Simulation summary

We ran transition-state theory on optB88-vdW//r2SCAN+rVV10 (no better than guessing on published processes) on the initial uptake of (ethylcyclopentadienyl)(pyrrolyl)ruthenium with no inhibitor on pair of bare Ru(0001) and, as its reference, amorphous HfO2 with 6.7 OH/nm² (P_prec = 10 Pa) (remark: r2SCAN+rVV10 missed its lab check on sticking probabilities; first steps on ideal surfaces, not a film's selectivity; one patch of a glass that a learned potential made; this approach missed its lab check on selectivity; uptake on HfO2 may be too high; uptake on Ru(0001) may be too high) and found that its log10 of the uptake rate on Ru(0001) over that on HfO2 (150 °C) is 0.0.